DFT results

[LAK on r²SCAN geometries] a-InGaZnO4 model prepared by cooling at 270 K/ps, O atom (neighbours Zn at 1.95 Å (which has 4 O), Zn at 1.97 Å (4 O), In at 2.21 Å (4 O), In at 2.49 Å (5 O); 3.15 Å from the defect) at an O vacancy (charge +1; the missing O was bonded to 1 In and 2 Zn; nearest metals Zn at 1.7 Å, In at 1.9 Å, Zn at 2.3 Å, In at 3.3 Å and Zn at 3.3 Å) (remark: a learned potential made the glass; it may ionize in a larger cell; this form is never the stable one in HSE06): s-channel spin population in the atom's projector augmented-wave sphere = 0.009 electrons, p-projected spin density integrated over the atomic PAW sphere = 0.083 electrons
[DFT (PBEsol)] α-cristobalite SiO2(101) with 4.9 single silanols per nm², band of the O-H stretch of hydrogen-bonded OH bonded to Si (the higher in wavenumber of 2 such; one mode per cell) at the reacting site after the step O-H* + Mo(NtBu)2(NMe2)2 → O-Mo(NtBu)2(NMe2)* + HNMe2, 1.6 nm² cell (remark: not checked against measurements; the product may have lower forms; rough, from few k-points): per-cell infrared absorption intensity summed over x and y in the surface plane = 750 km/mol